Computed values

Within HSE06 + spin-orbit coupling, electrons as charge carriers in Ba3BO3P (P6_3/mmc) is found to have a highest power factor over relaxation time (900 K) of 41 ×10¹⁰ W/(m K² s).
Electrons as charge carriers in SnAu3P7 (P2_1/m) was studied in r2SCAN + spin-orbit coupling (remark: The undoped crystal's own electrons and holes change the coefficient by 10 μV/K or more up to 10¹⁸ per cm³ at 300 K, up to 10¹⁹ at 600 K and up to 10²⁰ at 900 K, and the second set's often at heavier doping and lower temperature too. Those values hang on the gap, and on giving electrons and holes the same relaxation time. r2SCAN usually makes a gap too narrow. HSE06 gives these bands a gap of 0.47 eV), where its highest power factor over relaxation time (with a coefficient of at least 100 microvolt per K, 900 K) equals 32 ×10¹⁰ W/(m K² s).
Electrons in Ba5Bi2OTe (P4/mmm) was studied in HSE06 + spin-orbit coupling, where its highest power factor over relaxation time (300 K) equals 6.6 ×10¹⁰ W/(m K² s), its highest power factor over relaxation time (600 K) equals 20 ×10¹⁰ W/(m K² s) and its highest power factor over relaxation time (900 K) equals 36 ×10¹⁰ W/(m K² s).
Within r2SCAN + spin-orbit coupling, electrons as charge carriers in ordered W0.75Mo0.25SeS (P3m1) (remark: The undoped crystal's own electrons and holes change the coefficient by 10 μV/K or more up to 10¹⁸ per cm³ at 900 K, and the second set's often at heavier doping and lower temperature too. Those values hang on the gap, and on giving electrons and holes the same relaxation time. r2SCAN usually makes a gap too narrow. HSE06 gives these bands a gap of 0.95 eV) is found to have a highest power factor over relaxation time (300 K) of 8.6 ×10¹⁰ W/(m K² s), a highest power factor over relaxation time (600 K) of 24 ×10¹⁰ W/(m K² s) and a highest power factor over relaxation time (900 K) of 43 ×10¹⁰ W/(m K² s).